{"compound": "BaRu2O6", "space_group": "Pbam", "system": "(100) surface, 12.0 Å film", "method": "SCAN+rVV10", "remark": "doubtful: it includes the strain energy of another functional's geometry", "specific surface energy [J/m2]": 1.04}
{"compound": "orthorhombic BeZn2SSe2(100)", "space_group": "No. 44", "system": "film 5.7 angstroms in thickness", "method": "PBEsol", "specific surface energy [J/m2]": 0.49}
{"compound": "tetragonal Zr2RuPd(110)", "space_group": "No. 123", "system": "film 9.1 angstroms in thickness", "method": "PET-OMat-S (machine-learned potential)", "specific surface energy [J/m2]": 1.39}
{"compound": "monoclinic BaLaAgS3(010)", "space_group": "No. 11", "system": "film 4.2 angstroms in thickness", "method": "HSE06", "specific surface energy [J/m2]": 0.43}
{"compound": "hexagonal Al2O3(10-10)", "space_group": "No. 194", "system": "film 5.2 angstroms in thickness", "method": "HSE06", "specific surface energy [J/m2]": 1.28, "observed": "Al2O3 (phase not stated): mean surface energy 0.905 J/m² (face)"}
{"compound": "Ti6PtGe2", "space_group": "P-62m", "system": "(10-10) surface, 18.6 Å film", "method": "LDA", "remark": "doubtful: it includes the strain energy of another functional's geometry", "specific surface energy [J/m2]": 2.50}
{"compound": "Y4RuNi3", "space_group": "P4/mmm", "system": "(110) surface, 9.5 Å film", "method": "PBEsol", "specific surface energy [J/m2]": 1.35}
{"compound": "FrLiMgTe2", "space_group": "I-4m2", "system": "(100) surface, 13.9 Å film", "method": "HSE06", "specific surface energy [J/m2]": 0.39}
{"compound": "hexagonal Zr2N2Se(10-11)", "space_group": "No. 194", "system": "film 6.1 angstroms in thickness", "method": "r2SCAN", "specific surface energy [J/m2]": 1.53}
{"compound": "BaIrAs2", "space_group": "Cmcm", "system": "(001) surface, 11.3 Å film", "method": "r2SCAN", "specific surface energy [J/m2]": 0.70}
{"compound": "Lu4Hf3O12", "space_group": "P-1", "system": "(110) surface, 7.8 Å film", "method": "SevenNet-l3i5 (machine-learned potential)", "specific surface energy [J/m2]": 1.18}
{"compound": "orthorhombic KCNSe(010)", "space_group": "No. 57", "system": "film 16.7 angstroms in thickness", "method": "r2SCAN", "specific surface energy [J/m2]": 0.20}
{"compound": "tetragonal MgNiP(100)", "space_group": "No. 129", "system": "film 7.5 angstroms in thickness", "method": "PBEsol", "specific surface energy [J/m2]": 1.20}
{"compound": "Zn3S2Te", "space_group": "P63mc", "system": "(10-10) surface, 6.8 Å film", "method": "HSE03+SOC", "remark": "doubtful: it includes the strain energy of another functional's geometry", "specific surface energy [J/m2]": 0.54}
{"compound": "monoclinic Ba2CN2Br2(010)", "space_group": "No. 12", "system": "film 6.9 angstroms in thickness", "method": "HSE06", "specific surface energy [J/m2]": 0.31}
{"compound": "cubic Mg2RhAu(110)", "space_group": "No. 225", "system": "film 8.9 angstroms in thickness", "method": "PET-OMAD-S (machine-learned potential)", "specific surface energy [J/m2]": 1.14}